| Compound | Space group | Method | Remark | Mixing energy relative to HfV$_2$MoO$_6$ and HfNb$_2$MoO$_6$ in the R3 structure [meV/atom] |
|---|---|---|---|---|
| HfNbVMoO$_6$ | R3 | SCAN+rVV10 | doubtful: it includes the strain energy of another functional's geometry | 0.392 |